With r2SCAN with half a core hole, we obtain for an O atom (neighbours Zn at 1.99 Å (which has 5 O), In at 2.15 Å (6 O), In at 2.18 Å (5 O), Zn at 2.50 Å (5 O)) in melt-quenched amorphous InGaZnO4 (quench rate 270 K/ps) (quenched structure 2, no defects, broadening of 1 eV, energy axis shifted so the ZnO peak matches experiment) (remark: such values missed their lab check; a learned potential made the glass) an onset energy of the oxygen K-edge NEXAFS spectrum at the 0.25 Mb level of 531.07 eV, an O K-edge absorption centroid position in the 528–548 eV window of 538.20 eV, an energy of the 1st of 5 peaks in the oxygen K-edge X-ray absorption spectrum of 532.9 eV, an O K-edge NEXAFS peak energy (2nd peak out of 5) of 534.6 eV, an energy position of peak 3 of 5 in the O K-edge absorption spectrum of 537.7 eV and an energy of the 4th of 5 peaks in the oxygen K-edge X-ray absorption spectrum of 541.5 eV.